{"compound": "ordered Cs1.5Rb0.5AgSb", "space_group": "Pm, #6", "method": "r2SCAN+rVV10", "average Bader volume of Cs [Å3]": 40.6, "average Bader volume of Rb [Å3]": 31.8, "average Bader volume of Ag [Å3]": 33.3, "average Bader volume of Sb [Å3]": 49.5}
{"compound": "RuRhIn2", "space_group": "P4/mmm", "method": "r²SCAN", "average Bader volume of Ru [Å3]": 18.0, "average Bader volume of Rh [Å3]": 17.9, "average Bader volume of In [Å3]": 14.8}
{"compound": "Rb3CuMn2Cl9", "space_group": "C2/m, #12", "method": "r2SCAN+U", "average Bader volume of Rb [Å3]": 27.2, "average Bader volume of Cu [Å3]": 11.0, "average Bader volume of Mn [Å3]": 11.0, "average Bader volume of Cl [Å3]": 29.1}
{"compound": "Ni2ZrSn", "space_group": "Fm-3m, #225", "method": "r²SCAN", "average Bader volume of Ni [Å3]": 14.5, "average Bader volume of Zr [Å3]": 13.4, "average Bader volume of Sn [Å3]": 19.1}
{"compound": "Mn5Ir", "space_group": "Amm2, #38", "method": "r²SCAN", "average Bader volume of Mn [Å3]": 12.7, "average Bader volume of Ir [Å3]": 21.6}
{"compound": "Ce5Ru19P12", "space_group": "P-62m", "method": "r²SCAN", "average Bader volume of Ce [Å3]": 17.8, "average Bader volume of Ru [Å3]": 15.2, "average Bader volume of P [Å3]": 13.5}
{"compound": "SrAu2Zn2In", "space_group": "P-3m1, #164", "method": "r²SCAN", "average Bader volume of Sr [Å3]": 19.8, "average Bader volume of Au [Å3]": 28.3, "average Bader volume of Zn [Å3]": 17.2, "average Bader volume of In [Å3]": 18.9}
{"compound": "La3Rh2Ag2Ge4", "space_group": "Immm", "method": "r²SCAN", "average Bader volume of La [Å3]": 22.5, "average Bader volume of Rh [Å3]": 19.2, "average Bader volume of Ag [Å3]": 23.7, "average Bader volume of Ge [Å3]": 20.9}
{"compound": "Ag6AuGe", "space_group": "Amm2, #38", "method": "r²SCAN", "average Bader volume of Ag [Å3]": 16.9, "average Bader volume of Au [Å3]": 20.0, "average Bader volume of Ge [Å3]": 17.2}
{"compound": "Ca2Ni3PtP4", "space_group": "P-4m2", "method": "r²SCAN", "average Bader volume of Ca [Å3]": 12.1, "average Bader volume of Ni [Å3]": 12.3, "average Bader volume of Pt [Å3]": 19.8, "average Bader volume of P [Å3]": 17.2}
{"compound": "ScHf5Zr6", "space_group": "Cmmm", "method": "r²SCAN", "average Bader volume of Sc [Å3]": 13.5, "average Bader volume of Hf [Å3]": 26.0, "average Bader volume of Zr [Å3]": 22.1}
{"compound": "TmMoO4Br", "space_group": "P-1, #2", "method": "r²SCAN", "average Bader volume of Tm [Å3]": 12.8, "average Bader volume of Mo [Å3]": 10.6, "average Bader volume of O [Å3]": 15.5, "average Bader volume of Br [Å3]": 34.6}